First-principles data

## Au$_2$Cd$_3$(211) surface (space group I4/mmm)
r²SCAN results
remark: perhaps lowered by a distortion
γ$_{surf}$: 0.67 J/m2

## orthorhombic perovskite neodymium scandate
PBE0 results
static k value: 23.1
expt.: static permittivity = 27 (perovskite, polycrystal)

## ordered Cu$_3$Ta$_{0.5}$Nb$_{0.5}$Se$_4$ (space group F$\bar{4}$3m)
r²SCAN results
compression modulus: 38 GPa

## O$_4$TaTi (space group I4$_1$md)
r2SCAN+U results
magnetic moment: 0.00 μB/atom